Rb₂HgPdBr₆ [No. 139]
functional: r²SCAN+rVV10
mh* (ab plane): 1.8 mₑ
hole effective mass along c: 0.20 mₑ

Y₂TiPd₃Ga₄ [No. 115]
functional: DFT-r2SCAN
formation energy per atom: -0.74 eV/atom

SrSnTeO₆ [No. 163]
functional: DFT-r2SCAN
mh* (ab plane): 8.3 mₑ
hole effective mass along c: 3.9 mₑ

Li3YBi2 [P-3m1]
functional: DFT-r2SCAN
Pugh's ductility index (B/G): 1.31
longitudinal sound velocity vL: 3.61 km s⁻¹
shear wave velocity: 2.22 km s⁻¹
Debye velocity: 2.45 km s⁻¹
Debye temperature: 258 K
amorphous limit of the lattice thermal conductivity: 0.56 W/(m K)